{"compound": "aluminum sulfide", "space_group": "C2/m", "system": "biaxially strained by -2% in the (001) plane", "method": "rVV10", "lowest optical phonon at the zone centre (negative if imaginary) [cm⁻¹]": 57.49}
{"compound": "GaYCu2Se4", "space_group": "I-42m", "method": "r²SCAN", "lowest optical phonon at the zone centre (negative if imaginary) [cm⁻¹]": 42.34}